Computed values

Task: estimate the r²SCAN result for a (100) slab of orthorhombic TiTaMo3 (Fmm2, orthorhombic) (film 9.5 angstroms in thickness).
Answer: mean distance to the nearest neighbour 2.621 Å, distance between the film's outermost nuclei 7.927 Å and shortest distance between two atoms 2.535 Å

Q: What does HSE06+D3 give for a freestanding sheet of trigonal Mg2Al2S2Se3 (P-3m1, trigonal) (number of layers: 1)?
A: The computed band gap is 2.52 eV.

Q: What does HSE06 give for the (11-20) surface of Zr2Pd3NiAl2 (P3m1) (6.3 Å film)?
A: The computed band gap is 0.00 eV.

Q: What does r²SCAN give for the (110) surface of Y2ZnAl (P4/mmm) (10.0 Å film)?
A: The work function is 3.57 eV.

Task: estimate the WC result for a substitutional Zn impurity at the B site (site 1 of 2) in GaAlBP3 (P3m1) (1 in 6).
Answer: computed widest gap near the Fermi level 0.835 eV and computed gap between filled and empty levels 0.000 eV

Task: estimate the r²SCAN result for a (010) slab of orthorhombic CaNbBi2O8 (Cmmm, orthorhombic) (film 7.1 angstroms in thickness).
Answer: density of states within about 0.2 eV of the Fermi level 0.182 states/eV per atom

Q: What does PBEsol give for trigonal Sr3Al2MoO9 (P-3m1, trigonal)?
A: The elastic constant C13 is 84.11 GPa, the elastic constant C33 is 340.3 GPa, the elastic constant C44 is 95.55 GPa and the Poisson's ratio (Hill average) is 0.242.

Q: What does LDA give for a (11-20) slab of trigonal MgPbSnSe3 (P3m1, trigonal) (film 8.3 angstroms in thickness)?
A: The electron affinity is 3.57 eV.

Task: estimate the PET-OMat-S (machine-learned potential) result for rhombohedral Cu3Al4 (R3m, rhombohedral).
Answer: volume 14.1 Å³ per atom

Task: estimate the r²SCAN result for a (11-20) slab of rhombohedral RbNaTlBi (R3m, rhombohedral) (film 10.6 angstroms in thickness).
Answer: ionization potential 3.03 eV

Q: What does SevenNet-0 (machine-learned potential) give for monoclinic Sr3PdCu (P2_1/m, monoclinic)?
A: The bulk modulus is 22 GPa.

Q: What does LDA give for Cd_Te (site 3 of 3) in α-diarsenic tritelluride (C2/m, monoclinic) (site fraction 1/18) (remark: doubtful: it includes the strain energy of another functional's geometry)?
A: The substitution energy is 0.80 eV.

Task: estimate the MACE-MPA-0 (machine-learned potential) result for monoclinic Rh3Ni7 (C2/m, monoclinic).
Answer: volume 12.1 Å³ per atom

Task: estimate the HSE06 result for neutral V_Al in cubic SrYAl4 (F-43m, cubic) (24-atom simulation cell).
Answer: density of states within about 0.4 eV of the Fermi level 0.453 states/eV per atom

Task: estimate the mTASK result for a neutral C-on-N antisite in HgZnC4N4S4 (P1) (28-atom cell) (remark: doubtful: the result may have an error that comes from the set-up or the analysis).
Answer: computed widest gap near the Fermi level 1.922 eV

Task: estimate the r²SCAN+SOC result for Pb_Al in tetragonal Ba3AlO5 (I4/mcm, tetragonal) (site fraction 1/8).
Answer: density of states within about 0.4 eV of the Fermi level 0.757 states/eV per atom

Q: What does WC give for a (010) slab of monoclinic PdCo3SiGe3 (Cm, monoclinic) (film 8.9 angstroms in thickness)?
A: The density of states within about 0.2 eV of the Fermi level is 0.646 states/eV per atom.

Task: estimate the r²SCAN+SOC result for Na_Zr (site 1 of 3) in trigonal HfZr3Sn2N2 (P3m1, trigonal) (site fraction 1/12) (remark: doubtful).
Answer: substitution energy 1.55 eV

Task: estimate the HSE06 result for a (11-20) slab of trigonal Na2ThP2 (P-3m1, trigonal) (film 10.9 angstroms in thickness).
Answer: computed band gap 1.62 eV

Q: What does PBEsol give for a slab cut parallel to the (110) plane of CrRuIrGa (approximately 10 Å thick) (remark: not the ground state)?
A: The lattice constant a is 4.218 Å, the lattice constant b is 5.965 Å, the mean distance to the nearest neighbour is 2.512 Å and the height between the outermost atoms is 8.970 Å.

Task: estimate the r²SCAN result for a (001) slab of monoclinic Cs2Po5 (C2/m, monoclinic) (film 15.9 angstroms in thickness).
Answer: surface energy 0.17 J/m²

Task: estimate the r²SCAN result for B_O in cubic MgZr3O (Pm-3m, cubic) (site fraction 1/8).
Answer: lattice constant a 4.527 Å, mean distance from the doped site to its 6 nearest neighbours 2.291 Å and change in volume per atom 1.444 %

Task: estimate the PBEsol result for orthorhombic MgScNi (Cmcm, orthorhombic).
Answer: computed band gap 0.00 eV

Q: What does r²SCAN+rVV10 give for neutral V_S (site 1 of 5) in monoclinic W3MoS5Te3 (Pm, monoclinic) (24-atom simulation cell)?
A: The mean outward shift of the defect site's first shell of neighbours is -0.009 Å and the largest shift of a host atom is 0.081 Å.

Task: estimate the r²SCAN result for vanadium replacing W (next to 4 Ag, 4 Al and 4 Cu) in tetragonal W2Ag2CuAl3 (P4mm, tetragonal) (site fraction 1/8).
Answer: lattice constant a 3.801 Å, lattice constant c 8.402 Å, mean distance from the doped site to its 12 nearest neighbours 2.763 Å and change in volume per atom 0.172 %

Q: What does r²SCAN+rVV10 give for W_Mo (site 2 of 2) in orthorhombic VMo2TaS8 (Pmm2, orthorhombic) (site fraction 1/4)?
A: The lattice constant a is 3.217 Å, the lattice constant b is 12.20 Å, the lattice constant c is 5.585 Å, the mean distance from the doped site to its 6 nearest neighbours is 2.410 Å and the change in volume per atom is 0.079 %.

Task: estimate the HISS result for a freestanding sheet of triclinic YPSe4 (P-1, triclinic) (number of layers: 1).
Answer: electron affinity 4.21 eV

Task: estimate the HSEsol result for Bi_Ta in CuAl2-type Ta2Ni (site fraction 1/16).
Answer: density of states within about 0.4 eV of the Fermi level 0.605 states/eV per atom

Task: estimate the HSE06 result for tetragonal Sr2GeO4 (strontium orthogermanate) (I4/mmm, tetragonal).
Answer: lattice constant a 3.832 Å and lattice constant c 12.32 Å

Q: What does r²SCAN+D3(BJ)-ATM give for As_Si (5-fold site) in tetragonal SrCuSi3 (I4mm, tetragonal) (site fraction 1/27)?
A: The density of states within about 0.4 eV of the Fermi level is 0.214 states/eV per atom.

Q: What does PBEsol+D3 give for a freestanding sheet of trigonal InGaTe2 (P3m1, trigonal) (number of layers: 1) (remark: doubtful)?
A: The ionization potential is 5.08 eV.

Q: What does r²SCAN+D3(BJ)-ATM give for a (11-20) slab of trigonal In2AlNAs2 (P3m1, trigonal) (film 5.9 angstroms in thickness)?
A: The ionization potential is 5.12 eV.